Computed values

With band alignment in G0W0 (on r2SCAN's bands), we obtain for a pyrochlore scandium disilicate(110) slab (Fd-3m, no. 227) a quasiparticle ionisation energy (IE) from G_0W_0 of 8.26 eV, a G0W0 electron affinity of 1.49 eV, a CBM energy above the H⁺/H₂ redox level at pH 7 (G₀W₀) of 2.54 eV, a G0W0 driving force for oxygen evolution at pH 7 of 3.00 eV and a min(HER margin, OER margin) at pH = 7 (G0W0, lowest-energy facet) of 2.54 eV. Calculations on the neutral V(Sb) defect in ScSbS3 (Pnma, no. 62) with r2SCAN+rVV10 yield a vacancy-induced Δμ_tot of 1 μB.